With r²SCAN, we obtain for the (0001) surface of Mn3Si2Se6 [P-31c] a VBM depth below vacuum of 5.36 eV. Calculations on a SnLa₂O₅(013) slab [Pnma, No. 62] with r²SCAN yield a VBM depth below vacuum of 5.39 eV. Calculations on the (010) surface of Na3InS3 [C2/c] with r²SCAN yield a VBM depth below vacuum of 4.84 eV. Calculations on a ZrBaTe₃(101) slab [Pnma, No. 62] with r²SCAN yield a VBM depth below vacuum of 4.80 eV. Calculations on a Pr₂PbS₄(100) slab [I4̄2d, No. 122] with r2SCAN+rVV10 (remark: 4f levels left out) yield a VBM depth below vacuum of 5.07 eV. With r2SCAN+rVV10, we obtain for the (010) facet of Sb₂S₃ (antimony trisulfide) [P2₁/c, No. 14] a VBM depth below vacuum of 5.87 eV. Calculations on a cubic lead magnesium tungstate(210) slab with r²SCAN yield a VBM depth below vacuum of 6.64 eV. Calculations on the (130) surface of SrCaMgP2 [Cmc21] with r2SCAN+rVV10 yield a VBM depth below vacuum of 3.29 eV. With r²SCAN, we obtain for an OsPr₆O₁₂(0001) slab [R3̄, No. 148] (remark: 4f levels left out) a VBM depth below vacuum of 4.58 eV. Calculations on an AlKTe₂(110) slab [I4/mcm, No. 140] with r²SCAN yield a VBM depth below vacuum of 3.44 eV. With r²SCAN, we obtain for the (11-20) surface of MgHgSeS [P3m1] a VBM depth below vacuum of 5.70 eV. With r2SCAN+rVV10, we obtain for a Sb₂TeBr(0001) slab [R3̄m, No. 166] a VBM depth below vacuum of 4.20 eV. Calculations on the (11-1) surface of SbNS2F6 [C2/m] with r2SCAN+rVV10 yield a VBM depth below vacuum of 8.44 eV. Calculations on a CuBaTeF(102) slab [P4/nmm, No. 129] with r²SCAN yield a VBM depth below vacuum of 3.21 eV. Calculations on the (010) surface of Er2CuGe4O12 [P-1] with r²SCAN (remark: 4f levels left out) yield a VBM depth below vacuum of 7.70 eV. With r²SCAN, we obtain for the (311) surface of spinel MnCr2S4 [Fd-3m] a VBM depth below vacuum of 5.48 eV.